| compound | space group | system | theory | remark | result | experiment |
|---|---|---|---|---|---|---|
| C3NSc5 | P63mc | - | PBEsol | - | G_VRH 33.49 GPa; Young's modulus (Voigt–Reuss–Hill average) 92.22 GPa; elastic stiffness c11 170.7 GPa; elastic stiffness c12 118.0 GPa; elastic stiffness c13 91.25 GPa; elastic stiffness c33 181.2 GPa | - |
| Ti4Pt4Pb3Si | Pmm2 | - | r2SCAN+rVV10 | doubtful: it includes the strain energy of another functional's geometry | formation enthalpy -0.72 eV atom⁻¹ | - |
| CdMgO4Zn2 | Amm2 | - | PBEsol | - | polycrystalline transverse sound velocity 2.307 km s⁻¹; θD from the mean sound velocity 326.9 K | - |
| Cd3Mg2SeTe4 | R3m | +2.4% equibiaxial strain in (10-10) | PET-MAD-S 1.6 (machine-learned potential) | - | strain-induced change in total energy 6.970 meV per atom; mean in-plane stress σ∥ (positive = tensile) 1.382 GPa | - |
| PtS2SnTe2 | P3m1 | - | HSE06+D3(BJ) | - | lowest zone-center optical phonon frequency (negative if imaginary) 35.65 cm⁻¹ | - |
| SSe2Sn6Te3 | C2 | - | LDA | doubtful: it includes the strain energy of another functional's geometry | Sn3SeTe2–Sn3SeS2 mixing energy (Immm endmembers as reference) 23.05 meV per atom | - |
| Cd3FeIr2 | P4/mmm | constrained to the FeIr2Al3 lattice | r2SCAN+SOC | - | electronic density of states near the Fermi level (within about 0.2 eV) 0.450 states/eV per atom; highest spin moment of any atom 2.585 μB; maximum absolute local orbital moment 0.080 μB | - |
| Au | Fm-3m | +2% uniaxial strain along [110] | PBEsol | - | electronic density of states near the Fermi level (within about 0.2 eV) 0.285 states/eV per atom; mean Fermi speed 13.34 10⁵ m/s; orientationally averaged unscreened plasma frequency 8.918 eV; directionally averaged resistivity–mean free path product 8.384 10⁻¹⁶ Ω m²; uniaxial stress (tension positive) 1.469 GPa | unstrained Au (Fm-3m): plasma energy = 8.89 eV (Drude fit to optical data) |
| Bi2Ca2CsRb | P4mm | - | PBEsol | - | lowest zone-center optical phonon frequency (negative if imaginary) 42.90 cm⁻¹ | - |
| Cd3ZnTe4 | R3m | - | r2SCAN | - | hole effective mass (harmonic mean over directions) 0.221 m_e | - |
| Co2KP2 | I4/mmm | - | PBEsol | - | formation enthalpy -0.64 eV atom⁻¹ | - |
| CaCu2ScSi2 | P-3m1 | - | PBEsol | without LO-TO splitting | maximum zone-center phonon frequency (no LO-TO splitting) 342 cm⁻¹ | - |